Simulation summary

When LiZn3 [Pnma] is calculated with r2SCAN, the bulk modulus B is 66 GPa.